Computed values

At the r2SCAN meta-GGA level, rhombohedral YGdSeS (R3m) shows a V/N of 22.9 Å³/atom.
According to G0W0 from r²SCAN, monoclinic TaAgCs2S4 (C2) (start: r²SCAN) has a smallest direct energy gap from single-shot GW with r²SCAN orbitals and eigenvalues of 4.27 eV and a G₀W₀/r²SCAN gap difference E_g(direct) − E_g(fundamental) of 0.16 eV.